Calculated properties

Li2MgCdN2 in R3m / PBEsol / elastic constant C13 80.20 GPa / elastic constant C33 146.3 GPa / elastic constant C44 79.47 GPa / ν_VRH 0.262 / polycrystalline P-wave velocity 6.309 km/s / isotropic aggregate V_S 3.586 km/s
SrSnTeO6 in P312, no. 149 / PBEsol / elastic constant C13 51.13 GPa / elastic constant C33 99.84 GPa / elastic constant C44 39.52 GPa / ν_VRH 0.293 / polycrystalline P-wave velocity 5.337 km/s / isotropic aggregate V_S 2.885 km/s